formula & symmetry & case & method & remark & result \\
\hline
Ga$_2$SiS & I-42d & silicon antisite on the gallium site & r2SCAN with HSE06 band edges & - & zero-phonon line for hole capture in charge state -1 1.49 eV; relaxation energy for hole capture in charge state -1 1.01 eV; average vibrational quantum for hole capture by a center of charge -1 12 meV; lower limit of the Huang-Rhys parameter for hole capture at q = -1 81.4; classical barrier height E$_b$ for nonradiative h⁺ capture at q = -1 0.06 eV \\
gallium telluride (Ga$_2$Te$_3$) & Cc & oxygen dopant on a tellurium site, Wyck. 4a, frac. coords. 0.13 0.42 0.36 & r2SCAN+rVV10 with HSE06 band edges & - & zero-phonon line for hole capture in charge state -2 0.88 eV; relaxation energy for hole capture in charge state -2 0.30 eV; average vibrational quantum for hole capture by a center of charge -2 19 meV; lower limit of the Huang-Rhys parameter for hole capture at q = -2 15.8; classical barrier height E$_b$ for nonradiative h⁺ capture at q = -2 0.28 eV; emission peak energy for radiative hole capture in charge state -2 0.58 eV \\
sinoite (Si$_2$ON$_2$) & - & copper dopant on a silicon site & r2SCAN with HSE06 band edges & - & 0–0 transition energy for electron capture starting from charge state -1 3.48 eV; relaxation energy E$_{rel}$ (electron capture, initial charge -1) 0.66 eV; average phonon energy ⟨ħω⟩ for electron trapping at a defect of charge -1 105 meV; lower-bound estimate of the Huang–Rhys parameter S for electron trapping in charge state -1 6.3; classical NMP barrier (e⁻ capture, initial charge state -1) 3.00 eV; photoluminescence peak energy for radiative recombination of a conduction-band electron with the defect in charge state -1 2.82 eV \\
K$_2$GeSe$_3$ & P-1 & aluminum dopant on a germanium site & r2SCAN+rVV10 with HSE06 band edges & further charges may be stable & 0–0 transition energy for electron capture starting from charge state 0 1.44 eV; relaxation energy E$_{rel}$ (electron capture, initial charge 0) 0.65 eV; average phonon energy ⟨ħω⟩ for electron trapping at a defect of charge 0 23 meV; lower-bound estimate of the Huang–Rhys parameter S for electron trapping in charge state 0 28.1; classical NMP barrier (e⁻ capture, initial charge state 0) 0.24 eV; photoluminescence peak energy for radiative recombination of a conduction-band electron with the defect in charge state 0 0.79 eV \\